compound & symmetry & case & functional & result & experiment \\
\hline
Zr2SiN3 & #164 & - & MACE-MPA-0 (machine-learned potential) & elastic stiffness coefficient c44 130.8 GPa; VRH Poisson's ratio 0.329; polycrystalline longitudinal elastic wave velocity vl 7.574 km/s; aggregate shear-wave velocity VS 3.820 km/s; Debye temperature from elastic constants 574.8 K & - \\
ordered Cd0.25Zn0.75S0.625Se0.375 & #156 & - & MACE-MPA-0 (machine-learned potential) & elastic stiffness coefficient c44 15.52 GPa & - \\
ordered In0.5Ga0.5AlSe3 & #146 & - & PET-MAD-S 1.6 (machine-learned potential) & elastic stiffness coefficient c44 22.28 GPa; VRH Poisson's ratio 0.328; polycrystalline longitudinal elastic wave velocity vl 4.616 km/s; aggregate shear-wave velocity VS 2.334 km/s; Debye temperature from elastic constants 278.0 K & - \\
TiNi2Al & Fm-3m & - & PBEsol & elastic stiffness coefficient c44 105.1 GPa; VRH Poisson's ratio 0.324; polycrystalline longitudinal elastic wave velocity vl 6.530 km/s; aggregate shear-wave velocity VS 3.332 km/s; Debye temperature from elastic constants 480.6 K & Debye temperature 411 K (Heusler) \\
GaCu4AsO8 & #119 & - & PET-OMat-S (machine-learned potential) & elastic stiffness coefficient c44 31.22 GPa & - \\
Fe4CdCaO8 & #160 & - & PET-OMat-S (machine-learned potential) & elastic stiffness coefficient c44 40.11 GPa; VRH Poisson's ratio 0.341; polycrystalline longitudinal elastic wave velocity vl 6.436 km/s; aggregate shear-wave velocity VS 3.158 km/s; Debye temperature from elastic constants 456.4 K & - \\
AlGa5P5Sb & #156 & same cell size and shape as Ga5AlAs5Sb & PET-OMat-S (machine-learned potential) & elastic stiffness coefficient c44 33.85 GPa & - \\
BeMgSe2 & #186 & - & PET-MAD-S 1.6 (machine-learned potential) & elastic stiffness coefficient c44 20.49 GPa & - \\
SnNbSr2O6 & #123 & - & CHGNet 0.3.0 (machine-learned potential) & elastic stiffness coefficient c44 42.05 GPa; VRH Poisson's ratio 0.331; polycrystalline longitudinal elastic wave velocity vl 6.288 km/s; aggregate shear-wave velocity VS 3.164 km/s; Debye temperature from elastic constants 440.4 K & - \\
GeSSe & #156 & - & PET-OMat-S+D3(BJ) (machine-learned potential) & elastic stiffness coefficient c44 7.34 GPa & - \\
AlGa2P2Sb & #156 & - & PBE & elastic stiffness coefficient c44 34.33 GPa; VRH Poisson's ratio 0.262; polycrystalline longitudinal elastic wave velocity vl 5.237 km/s; aggregate shear-wave velocity VS 2.976 km/s; Debye temperature from elastic constants 343.0 K & - \\
SrHg & Pm-3m & - & r2SCAN & elastic stiffness coefficient c44 20.07 GPa; VRH Poisson's ratio 0.272; polycrystalline longitudinal elastic wave velocity vl 2.697 km/s; aggregate shear-wave velocity VS 1.511 km/s; Debye temperature from elastic constants 158.7 K & - \\
CdZn5SeTe5 & P3m1 & - & SevenNet-l3i5 (machine-learned potential) & elastic stiffness coefficient c44 14.99 GPa & - \\
AlFe3O6 & #146 & - & rigid-ion Morse (force field) & elastic stiffness coefficient c44 122.0 GPa; VRH Poisson's ratio 0.286; polycrystalline longitudinal elastic wave velocity vl 8.736 km/s; aggregate shear-wave velocity VS 4.781 km/s; Debye temperature from elastic constants 758.0 K & - \\
WN2 & P63/mmc & - & PET-OMAD-S (machine-learned potential) & elastic stiffness coefficient c44 220.8 GPa; VRH Poisson's ratio 0.246; polycrystalline longitudinal elastic wave velocity vl 7.190 km/s; aggregate shear-wave velocity VS 4.173 km/s; Debye temperature from elastic constants 652.7 K & - \\
ordered Ge0.25Sn0.75 & #115 & - & PET-MAD-S 1.6 (machine-learned potential) & elastic stiffness coefficient c44 26.93 GPa & - \\